Relaxed structures from a DFT study of HCOOH adsorbed on Ir(111) precovered with 7.8 CO per nm²

They can include metastable forms and reference structures, such as a clean host or a free molecule. Learned potentials proposed many of the starting structures, and made any amorphous part.

A slab (C9H2Ir96O10), relaxed in rev-vdW-DF2 with the first 64 atoms held:
117
Lattice="10.9144 0 0 -5.4572 9.4522 0 0 0 30" pbc="T T F"
Ir 1.364 0.788 6
Ir 4.093 0.788 6
Ir 6.822 0.788 6
Ir 9.55 0.788 6
Ir 0 3.151 6
Ir 2.729 3.151 6
Ir 5.457 3.151 6
Ir 8.186 3.151 6
Ir -1.364 5.514 6
Ir 1.364 5.514 6
Ir 4.093 5.514 6
Ir 6.822 5.514 6
Ir -2.729 7.877 6
Ir 0 7.877 6
Ir 2.729 7.877 6
Ir 5.457 7.877 6
Ir 0 0 8.228
Ir 2.729 0 8.228
Ir 5.457 0 8.228
Ir 8.186 0 8.228
Ir -1.364 2.363 8.228
Ir 1.364 2.363 8.228
Ir 4.093 2.363 8.228
Ir 6.822 2.363 8.228
Ir -2.729 4.726 8.228
Ir 0 4.726 8.228
Ir 2.729 4.726 8.228
Ir 5.457 4.726 8.228
Ir -4.093 7.089 8.228
Ir -1.364 7.089 8.228
Ir 1.364 7.089 8.228
Ir 4.093 7.089 8.228
Ir 0 1.575 10.456
Ir 2.729 1.575 10.456
Ir 5.457 1.575 10.456
Ir 8.186 1.575 10.456
Ir -1.364 3.938 10.456
Ir 1.364 3.938 10.456
Ir 4.093 3.938 10.456
Ir 6.822 3.938 10.456
Ir -2.729 6.301 10.456
Ir 0 6.301 10.456
Ir 2.729 6.301 10.456
Ir 5.457 6.301 10.456
Ir -4.093 8.665 10.456
Ir -1.364 8.665 10.456
Ir 1.364 8.665 10.456
Ir 4.093 8.665 10.456
Ir 1.364 0.788 12.684
Ir 4.093 0.788 12.684
Ir 6.822 0.788 12.684
Ir 9.55 0.788 12.684
Ir 0 3.151 12.684
Ir 2.729 3.151 12.684
Ir 5.457 3.151 12.684
Ir 8.186 3.151 12.684
Ir -1.364 5.514 12.684
Ir 1.364 5.514 12.684
Ir 4.093 5.514 12.684
Ir 6.822 5.514 12.684
Ir -2.729 7.877 12.684
Ir 0 7.877 12.684
Ir 2.729 7.877 12.684
Ir 5.457 7.877 12.684
Ir 0.018 0.011 14.911
Ir 2.71 0.006 14.91
Ir 8.202 0.004 14.884
Ir -1.353 2.359 14.944
Ir 4.078 2.375 14.903
Ir 6.827 2.354 14.877
Ir -2.702 4.71 14.901
Ir 5.444 4.717 14.878
Ir -4.091 7.096 14.879
Ir -1.352 7.088 14.877
Ir 1.371 7.068 14.899
Ir 4.091 7.083 14.886
Ir -0.005 9.45 14.87
Ir 1.376 2.359 14.954
Ir 0.018 4.724 14.952
Ir 2.729 4.722 14.954
Ir 5.474 1.549 17.027
Ir 6.831 3.95 17.03
Ir -2.738 6.287 17.028
Ir 5.481 6.291 17.024
Ir -1.339 8.659 17.032
Ir 1.354 8.677 17.027
Ir 4.094 8.655 17.032
Ir -1.408 3.957 17.138
Ir 1.37 3.942 17.245
Ir -0.013 1.546 17.265
Ir 2.782 1.536 17.269
Ir 8.139 1.552 17.295
Ir 4.168 3.941 17.293
Ir -0.03 6.345 17.296
Ir 2.767 6.353 17.289
Ir -4.085 8.595 17.289
C 3.045 1.336 19.089
C -0.083 1.399 19.104
C 7.822 1.458 19.106
C 1.433 3.991 19.092
C 4.514 3.972 19.107
H 7.512 5.09 19.124
C -0.203 6.63 19.105
C 2.937 6.689 19.099
C -4.072 8.225 19.1
O -1.342 3.891 19.347
O 7.712 4.955 20.113
O 3.217 1.198 20.224
O 7.607 1.417 20.245
O 1.505 4.032 20.246
O 4.74 4.005 20.242
O -0.331 6.81 20.244
O 3.054 6.911 20.229
O -4.061 7.967 20.228
O -0.12 1.28 20.254
C -2.084 4.303 20.252
H -1.807 4.121 21.302

A slab (C9H2Ir96O10), relaxed in rev-vdW-DF2 with the first 64 atoms held:
117
Lattice="10.9144 0 0 -5.4572 9.4522 0 0 0 30" pbc="T T F"
Ir 1.364 0.788 6
Ir 4.093 0.788 6
Ir 6.822 0.788 6
Ir 9.55 0.788 6
Ir 0 3.151 6
Ir 2.729 3.151 6
Ir 5.457 3.151 6
Ir 8.186 3.151 6
Ir -1.364 5.514 6
Ir 1.364 5.514 6
Ir 4.093 5.514 6
Ir 6.822 5.514 6
Ir -2.729 7.877 6
Ir 0 7.877 6
Ir 2.729 7.877 6
Ir 5.457 7.877 6
Ir 0 0 8.228
Ir 2.729 0 8.228
Ir 5.457 0 8.228
Ir 8.186 0 8.228
Ir -1.364 2.363 8.228
Ir 1.364 2.363 8.228
Ir 4.093 2.363 8.228
Ir 6.822 2.363 8.228
Ir -2.729 4.726 8.228
Ir 0 4.726 8.228
Ir 2.729 4.726 8.228
Ir 5.457 4.726 8.228
Ir -4.093 7.089 8.228
Ir -1.364 7.089 8.228
Ir 1.364 7.089 8.228
Ir 4.093 7.089 8.228
Ir 0 1.575 10.456
Ir 2.729 1.575 10.456
Ir 5.457 1.575 10.456
Ir 8.186 1.575 10.456
Ir -1.364 3.938 10.456
Ir 1.364 3.938 10.456
Ir 4.093 3.938 10.456
Ir 6.822 3.938 10.456
Ir -2.729 6.301 10.456
Ir 0 6.301 10.456
Ir 2.729 6.301 10.456
Ir 5.457 6.301 10.456
Ir -4.093 8.665 10.456
Ir -1.364 8.665 10.456
Ir 1.364 8.665 10.456
Ir 4.093 8.665 10.456
Ir 1.364 0.788 12.684
Ir 4.093 0.788 12.684
Ir 6.822 0.788 12.684
Ir 9.55 0.788 12.684
Ir 0 3.151 12.684
Ir 2.729 3.151 12.684
Ir 5.457 3.151 12.684
Ir 8.186 3.151 12.684
Ir -1.364 5.514 12.684
Ir 1.364 5.514 12.684
Ir 4.093 5.514 12.684
Ir 6.822 5.514 12.684
Ir -2.729 7.877 12.684
Ir 0 7.877 12.684
Ir 2.729 7.877 12.684
Ir 5.457 7.877 12.684
Ir 0.019 0.013 14.905
Ir 5.439 0.001 14.89
Ir 8.201 0.011 14.884
Ir 6.821 2.349 14.879
Ir -1.357 2.355 14.942
Ir 4.077 2.367 14.909
Ir -2.714 4.715 14.897
Ir 0.013 4.706 14.912
Ir 5.445 4.718 14.88
Ir -4.09 7.104 14.876
Ir -1.353 7.101 14.881
Ir 1.376 7.077 14.881
Ir 4.092 7.083 14.885
Ir 1.374 2.358 14.951
Ir 2.738 4.719 14.951
Ir -2.732 9.45 14.954
Ir 5.475 1.564 17.03
Ir 6.834 3.954 17.035
Ir -2.726 6.284 17.025
Ir 0.004 6.297 17.034
Ir 5.481 6.292 17.024
Ir 1.379 8.666 17.02
Ir 4.095 8.657 17.027
Ir -1.4 3.975 17.129
Ir 2.768 1.559 17.248
Ir -0.019 1.56 17.266
Ir 8.141 1.561 17.295
Ir 4.166 3.949 17.293
Ir 1.357 3.965 17.255
Ir 2.746 6.362 17.299
Ir -4.104 8.599 17.291
Ir -1.301 8.612 17.304
C -0.121 1.46 19.106
C 2.921 1.475 19.09
C 7.802 1.511 19.105
C 4.507 4.021 19.107
C 1.382 4.107 19.098
H 7.509 5.177 19.109
C 2.818 6.742 19.107
C -4.215 8.264 19.105
C -1.02 8.324 19.106
O -1.323 4.011 19.336
O 7.743 5.102 20.098
O 3.016 1.411 20.241
O 7.568 1.502 20.24
O 4.731 4.087 20.24
O 1.442 4.198 20.25
C -2.041 4.469 20.237
O 2.877 7.002 20.233
O -4.272 8.034 20.237
O -0.836 8.104 20.229
O -0.184 1.383 20.258
H -1.73 4.351 21.287

A slab (C9H2Ir96O10), relaxed in rev-vdW-DF2 with the first 64 atoms held:
117
Lattice="10.9144 0 0 -5.4572 9.4522 0 0 0 30" pbc="T T F"
Ir 1.364 0.788 6
Ir 4.093 0.788 6
Ir 6.822 0.788 6
Ir 9.55 0.788 6
Ir 0 3.151 6
Ir 2.729 3.151 6
Ir 5.457 3.151 6
Ir 8.186 3.151 6
Ir -1.364 5.514 6
Ir 1.364 5.514 6
Ir 4.093 5.514 6
Ir 6.822 5.514 6
Ir -2.729 7.877 6
Ir 0 7.877 6
Ir 2.729 7.877 6
Ir 5.457 7.877 6
Ir 0 0 8.228
Ir 2.729 0 8.228
Ir 5.457 0 8.228
Ir 8.186 0 8.228
Ir -1.364 2.363 8.228
Ir 1.364 2.363 8.228
Ir 4.093 2.363 8.228
Ir 6.822 2.363 8.228
Ir -2.729 4.726 8.228
Ir 0 4.726 8.228
Ir 2.729 4.726 8.228
Ir 5.457 4.726 8.228
Ir -4.093 7.089 8.228
Ir -1.364 7.089 8.228
Ir 1.364 7.089 8.228
Ir 4.093 7.089 8.228
Ir 0 1.575 10.456
Ir 2.729 1.575 10.456
Ir 5.457 1.575 10.456
Ir 8.186 1.575 10.456
Ir -1.364 3.938 10.456
Ir 1.364 3.938 10.456
Ir 4.093 3.938 10.456
Ir 6.822 3.938 10.456
Ir -2.729 6.301 10.456
Ir 0 6.301 10.456
Ir 2.729 6.301 10.456
Ir 5.457 6.301 10.456
Ir -4.093 8.665 10.456
Ir -1.364 8.665 10.456
Ir 1.364 8.665 10.456
Ir 4.093 8.665 10.456
Ir 1.364 0.788 12.684
Ir 4.093 0.788 12.684
Ir 6.822 0.788 12.684
Ir 9.55 0.788 12.684
Ir 0 3.151 12.684
Ir 2.729 3.151 12.684
Ir 5.457 3.151 12.684
Ir 8.186 3.151 12.684
Ir -1.364 5.514 12.684
Ir 1.364 5.514 12.684
Ir 4.093 5.514 12.684
Ir 6.822 5.514 12.684
Ir -2.729 7.877 12.684
Ir 0 7.877 12.684
Ir 2.729 7.877 12.684
Ir 5.457 7.877 12.684
Ir 0.013 0.001 14.884
Ir 8.188 0.006 14.882
Ir 4.092 2.349 14.888
Ir 1.368 2.352 14.884
Ir 6.838 2.367 14.909
Ir 9.54 2.362 14.909
Ir -0.019 4.725 14.901
Ir 2.731 4.733 14.889
Ir 5.482 4.723 14.889
Ir -4.072 7.093 14.909
Ir -1.374 7.092 14.922
Ir 1.367 7.075 14.904
Ir 4.101 7.079 14.885
Ir -0.007 9.446 14.889
Ir 8.19 4.709 14.955
Ir -2.727 9.444 14.965
Ir 0.008 1.566 17.039
Ir 5.463 1.568 17.033
Ir 4.096 3.94 17.027
Ir 1.381 3.952 17.031
Ir 5.454 6.296 17.035
Ir 1.385 8.647 17.034
Ir 4.092 8.649 17.025
Ir 0.038 6.291 17.066
Ir -2.718 6.296 17.241
Ir 8.191 1.513 17.284
Ir 2.734 1.627 17.294
Ir -1.306 3.914 17.282
Ir 6.771 3.92 17.301
Ir 2.752 6.294 17.306
Ir -4.137 8.676 17.29
Ir -1.302 8.673 17.294
C 8.153 1.154 19.098
C 2.693 1.98 19.108
C -1.085 3.725 19.106
C 6.458 3.801 19.117
C -2.774 6.283 19.087
C 3.028 6.286 19.116
C -4.462 8.762 19.107
C -1.083 8.841 19.119
O 0.267 6.275 20.067
O 8.122 0.9 20.227
O 2.659 2.215 20.241
O -0.966 3.551 20.244
O -2.848 6.271 20.241
O 3.294 6.281 20.249
O -4.671 8.843 20.243
O 6.25 3.708 20.252
O -0.967 9.007 20.258
C 0.097 6.287 21.273
H 1.936 6.291 21.71
H -0.893 6.293 21.763
O 1.072 6.296 22.183

A slab (C9H2Ir96O10), relaxed in rev-vdW-DF2 with the first 64 atoms held:
117
Lattice="10.9144 0 0 -5.4572 9.4522 0 0 0 30" pbc="T T F"
Ir 1.364 0.788 6
Ir 4.093 0.788 6
Ir 6.822 0.788 6
Ir 9.55 0.788 6
Ir 0 3.151 6
Ir 2.729 3.151 6
Ir 5.457 3.151 6
Ir 8.186 3.151 6
Ir -1.364 5.514 6
Ir 1.364 5.514 6
Ir 4.093 5.514 6
Ir 6.822 5.514 6
Ir -2.729 7.877 6
Ir 0 7.877 6
Ir 2.729 7.877 6
Ir 5.457 7.877 6
Ir 0 0 8.228
Ir 2.729 0 8.228
Ir 5.457 0 8.228
Ir 8.186 0 8.228
Ir -1.364 2.363 8.228
Ir 1.364 2.363 8.228
Ir 4.093 2.363 8.228
Ir 6.822 2.363 8.228
Ir -2.729 4.726 8.228
Ir 0 4.726 8.228
Ir 2.729 4.726 8.228
Ir 5.457 4.726 8.228
Ir -4.093 7.089 8.228
Ir -1.364 7.089 8.228
Ir 1.364 7.089 8.228
Ir 4.093 7.089 8.228
Ir 0 1.575 10.456
Ir 2.729 1.575 10.456
Ir 5.457 1.575 10.456
Ir 8.186 1.575 10.456
Ir -1.364 3.938 10.456
Ir 1.364 3.938 10.456
Ir 4.093 3.938 10.456
Ir 6.822 3.938 10.456
Ir -2.729 6.301 10.456
Ir 0 6.301 10.456
Ir 2.729 6.301 10.456
Ir 5.457 6.301 10.456
Ir -4.093 8.665 10.456
Ir -1.364 8.665 10.456
Ir 1.364 8.665 10.456
Ir 4.093 8.665 10.456
Ir 1.364 0.788 12.684
Ir 4.093 0.788 12.684
Ir 6.822 0.788 12.684
Ir 9.55 0.788 12.684
Ir 0 3.151 12.684
Ir 2.729 3.151 12.684
Ir 5.457 3.151 12.684
Ir 8.186 3.151 12.684
Ir -1.364 5.514 12.684
Ir 1.364 5.514 12.684
Ir 4.093 5.514 12.684
Ir 6.822 5.514 12.684
Ir -2.729 7.877 12.684
Ir 0 7.877 12.684
Ir 2.729 7.877 12.684
Ir 5.457 7.877 12.684
Ir 0.022 0.006 14.887
Ir 5.444 0.008 14.907
Ir 8.181 0.007 14.88
Ir 6.823 2.339 14.914
Ir -1.355 2.363 14.911
Ir 1.384 2.372 14.914
Ir 4.089 2.358 14.947
Ir 0.011 4.719 14.906
Ir 2.737 4.719 14.948
Ir 5.446 4.705 14.885
Ir 8.186 4.714 14.898
Ir -4.09 7.106 14.879
Ir -1.354 7.101 14.88
Ir 1.372 7.084 14.881
Ir 4.089 7.073 14.879
Ir -2.717 9.451 14.953
Ir 0.011 1.565 17.041
Ir 6.841 3.956 17.042
Ir -2.729 6.282 17.03
Ir -0.002 6.294 17.035
Ir 5.481 6.293 17.022
Ir 1.384 8.654 17.026
Ir 4.106 8.65 17.018
Ir -1.397 3.962 17.124
Ir 8.245 1.546 17.286
Ir 2.712 1.562 17.251
Ir 5.505 1.56 17.259
Ir 1.33 3.951 17.268
Ir 4.143 3.967 17.281
Ir 2.738 6.358 17.286
Ir -4.134 8.621 17.301
Ir -1.333 8.595 17.288
C 8.577 1.304 19.085
C 2.639 1.476 19.097
C 5.646 1.489 19.098
C 1.295 4.077 19.11
C 4.367 4.164 19.104
H 7.5 5.19 19.098
C 2.729 6.766 19.092
C -1.207 8.22 19.092
C -4.423 8.396 19.113
O -1.357 3.971 19.339
O 7.718 5.091 20.089
O 8.805 1.136 20.209
O 5.741 1.441 20.25
O 4.515 4.305 20.243
C -2.078 4.434 20.233
O 2.723 7.044 20.215
O -1.138 7.948 20.217
O -4.615 8.236 20.242
O 2.603 1.408 20.251
O 1.325 4.184 20.261
H -1.786 4.298 21.287

A slab (C8Ir96O8), relaxed in rev-vdW-DF2 with the first 64 atoms held:
112
Lattice="10.9144 0 0 -5.4572 9.4522 0 0 0 30" pbc="T T F"
Ir 1.364 0.788 6
Ir 4.093 0.788 6
Ir 6.822 0.788 6
Ir 9.55 0.788 6
Ir 0 3.151 6
Ir 2.729 3.151 6
Ir 5.457 3.151 6
Ir 8.186 3.151 6
Ir -1.364 5.514 6
Ir 1.364 5.514 6
Ir 4.093 5.514 6
Ir 6.822 5.514 6
Ir -2.729 7.877 6
Ir 0 7.877 6
Ir 2.729 7.877 6
Ir 5.457 7.877 6
Ir 0 0 8.228
Ir 2.729 0 8.228
Ir 5.457 0 8.228
Ir 8.186 0 8.228
Ir -1.364 2.363 8.228
Ir 1.364 2.363 8.228
Ir 4.093 2.363 8.228
Ir 6.822 2.363 8.228
Ir -2.729 4.726 8.228
Ir 0 4.726 8.228
Ir 2.729 4.726 8.228
Ir 5.457 4.726 8.228
Ir -4.093 7.089 8.228
Ir -1.364 7.089 8.228
Ir 1.364 7.089 8.228
Ir 4.093 7.089 8.228
Ir 0 1.575 10.456
Ir 2.729 1.575 10.456
Ir 5.457 1.575 10.456
Ir 8.186 1.575 10.456
Ir -1.364 3.938 10.456
Ir 1.364 3.938 10.456
Ir 4.093 3.938 10.456
Ir 6.822 3.938 10.456
Ir -2.729 6.301 10.456
Ir 0 6.301 10.456
Ir 2.729 6.301 10.456
Ir 5.457 6.301 10.456
Ir -4.093 8.665 10.456
Ir -1.364 8.665 10.456
Ir 1.364 8.665 10.456
Ir 4.093 8.665 10.456
Ir 1.364 0.788 12.684
Ir 4.093 0.788 12.684
Ir 6.822 0.788 12.684
Ir 9.55 0.788 12.684
Ir 0 3.151 12.684
Ir 2.729 3.151 12.684
Ir 5.457 3.151 12.684
Ir 8.186 3.151 12.684
Ir -1.364 5.514 12.684
Ir 1.364 5.514 12.684
Ir 4.093 5.514 12.684
Ir 6.822 5.514 12.684
Ir -2.729 7.877 12.684
Ir 0 7.877 12.684
Ir 2.729 7.877 12.684
Ir 5.457 7.877 12.684
Ir 0.016 0.011 14.916
Ir 2.71 0.006 14.912
Ir 8.2 0.009 14.895
Ir -1.351 2.351 14.918
Ir 4.077 2.375 14.906
Ir 6.821 2.357 14.881
Ir -2.709 4.713 14.881
Ir 0.025 4.724 14.922
Ir 5.441 4.718 14.882
Ir -4.094 7.097 14.883
Ir -1.356 7.092 14.882
Ir 1.366 7.066 14.911
Ir 4.089 7.085 14.891
Ir -0.003 9.449 14.873
Ir 1.379 2.357 14.952
Ir 2.728 4.724 14.961
Ir 5.473 1.546 17.03
Ir 6.854 3.957 17.038
Ir -2.733 6.266 17.034
Ir 5.487 6.287 17.026
Ir -1.335 8.66 17.036
Ir 1.356 8.679 17.037
Ir 4.09 8.658 17.038
Ir -1.395 3.952 17.053
Ir 1.355 3.944 17.245
Ir 2.78 1.537 17.268
Ir -0.025 1.555 17.27
Ir 8.141 1.573 17.307
Ir 4.172 3.94 17.291
Ir -0.044 6.331 17.304
Ir 2.762 6.352 17.292
Ir -4.082 8.592 17.288
C -0.121 1.437 19.111
C 3.018 1.361 19.094
C 7.822 1.601 19.126
C 1.352 3.993 19.096
C 4.527 3.992 19.106
C -0.306 6.534 19.121
C 2.898 6.679 19.107
C -4.075 8.216 19.101
O 3.172 1.239 20.234
O 4.762 4.04 20.237
O 2.987 6.895 20.24
O -4.07 7.954 20.227
O -0.18 1.344 20.261
O 7.593 1.623 20.259
O 1.37 4.032 20.25
O -0.485 6.678 20.254
